Relaxed structures from a DFT study of the reaction Ru(cymene)(chd)* → Ru(chd)* + cymene* on Ru(0001) precovered with 5.0 H per nm²

They can include metastable forms and reference structures, such as a clean host or a free molecule. Learned potentials proposed many of the starting structures, and made any amorphous part.

A slab (H8Ru100), relaxed in rev-vdW-DF2 with the first 50 atoms held:
108
Lattice="13.5531 0 0 -6.7765 11.7373 0 0 0 27.5" pbc="T T F"
Ru 0 1.565 6
Ru 2.711 1.565 6
Ru 5.421 1.565 6
Ru 8.132 1.565 6
Ru 10.842 1.565 6
Ru -1.355 3.912 6
Ru 1.355 3.912 6
Ru 4.066 3.912 6
Ru 6.777 3.912 6
Ru 9.487 3.912 6
Ru -2.711 6.26 6
Ru 0 6.26 6
Ru 2.711 6.26 6
Ru 5.421 6.26 6
Ru 8.132 6.26 6
Ru -4.066 8.607 6
Ru -1.355 8.607 6
Ru 1.355 8.607 6
Ru 4.066 8.607 6
Ru 6.776 8.607 6
Ru -5.421 10.955 6
Ru -2.711 10.955 6
Ru 0 10.955 6
Ru 2.711 10.955 6
Ru 5.421 10.955 6
Ru 1.355 0.782 8.138
Ru 4.066 0.782 8.138
Ru 6.777 0.782 8.138
Ru 9.487 0.782 8.138
Ru 12.198 0.782 8.138
Ru 0 3.13 8.138
Ru 2.711 3.13 8.138
Ru 5.421 3.13 8.138
Ru 8.132 3.13 8.138
Ru 10.843 3.13 8.138
Ru -1.355 5.477 8.138
Ru 1.355 5.477 8.138
Ru 4.066 5.477 8.138
Ru 6.777 5.477 8.138
Ru 9.487 5.477 8.138
Ru -2.711 7.825 8.138
Ru 0 7.825 8.138
Ru 2.711 7.825 8.138
Ru 5.421 7.825 8.138
Ru 8.132 7.825 8.138
Ru -4.066 10.172 8.138
Ru -1.355 10.172 8.138
Ru 1.355 10.172 8.138
Ru 4.066 10.172 8.138
Ru 6.777 10.172 8.138
Ru 0.002 1.563 10.266
Ru 2.712 1.558 10.265
Ru 5.422 1.559 10.263
Ru 8.134 1.56 10.263
Ru 10.843 1.561 10.261
Ru -1.355 3.912 10.272
Ru 1.357 3.911 10.271
Ru 4.066 3.91 10.274
Ru 6.778 3.911 10.275
Ru 9.491 3.911 10.275
Ru -2.706 6.258 10.276
Ru -0.002 6.263 10.255
Ru 2.708 6.261 10.277
Ru 5.421 6.259 10.273
Ru 8.131 6.26 10.277
Ru -4.063 8.606 10.268
Ru -1.35 8.61 10.263
Ru 1.349 8.609 10.264
Ru 4.062 8.61 10.275
Ru 6.775 8.608 10.271
Ru -5.417 10.958 10.264
Ru -2.709 10.956 10.275
Ru 0.001 10.955 10.277
Ru 2.706 10.961 10.267
Ru 5.422 10.955 10.276
Ru 1.349 0.787 12.331
Ru 4.068 0.785 12.331
Ru 6.779 0.787 12.331
Ru 9.489 0.787 12.332
Ru 12.203 0.794 12.332
Ru 0.004 3.114 12.331
Ru 0 7.821 12.327
Ru -4.07 10.181 12.332
Ru -1.356 10.172 12.334
Ru 1.359 10.169 12.332
Ru 2.695 3.1 12.352
Ru 5.424 3.092 12.352
Ru 8.135 3.095 12.353
Ru 10.866 3.099 12.353
Ru 6.78 5.448 12.405
Ru -1.319 5.471 12.353
Ru 1.323 5.473 12.351
Ru 4.041 5.467 12.406
Ru 9.511 5.464 12.405
Ru 2.68 7.841 12.351
Ru -2.693 7.85 12.351
Ru 5.418 7.852 12.404
Ru 8.149 7.858 12.375
Ru 4.051 10.203 12.352
Ru 6.796 10.199 12.354
H -2.677 4.68 13.425
H 2.678 4.68 13.427
H 5.411 4.668 13.425
H 8.143 4.668 13.432
H -4.038 7.077 13.422
H 4.042 7.056 13.419
H 6.778 7.059 13.411
H 5.42 9.428 13.426
